| formula | space group | case | functional | result |
|---|---|---|---|---|
| TaNb3 | Cmcm, #63 | - | optB88-vdW | density of states within about 0.2 eV of the Fermi level 1.504 states/eV per atom |
| CeSH | P63/mmc | on the lattice of CeSeH | WC | density of states within about 0.2 eV of the Fermi level 2.151 states/eV per atom; spin polarisation near the Fermi level 96.60 %; largest spin moment on one atom 0.917 μB |